{"compound": "AlFe9Si6", "space_group": "C2/m, #12", "system": "far pair", "method": "r²SCAN", "remark": "doubtful", "net spin moment of the cell [μB]": 30.4, "interaction energy of the pair (negative for attraction) [eV]": 0.041}
{"compound": "orthorhombic tungsten trioxide", "space_group": "Pbcn, #60", "system": "Ru at the W position (Ru_W), 1 in 8", "method": "optB88-vdW", "remark": "doubtful: the moment doesn't fit the electron count, so bands are partly filled on this k-mesh", "net spin moment of the cell [μB]": 1.777, "largest spin moment on one atom [μB]": 0.910}
{"compound": "2H-gallium(II) sulfide", "system": "Fe at the Ga position (Fe_Ga), 1 in 16", "method": "rVV10", "net spin moment of the cell [μB]": 3.062, "largest spin moment on one atom [μB]": 2.721}
{"compound": "kagome-staircase nickel orthovanadate", "system": "N at the O position (N_O) (site 2 of 3), 1 in 16", "method": "vdW-DF-C09", "net spin moment of the cell [μB]": 11, "largest spin moment on one atom [μB]": 1.475}